According to PBEsol, Zr solute at the Σ5(310)[001] STGB in fcc Al (areal solute density 1/1.01 nm⁻²) (remark: the same calculation in r2SCAN missed its lab check; may depend on the cell's size) has an impurity segregation energy from substitutional solution in bulk aluminum, energetically most favourable site (negative if bound) of -0.37 eV.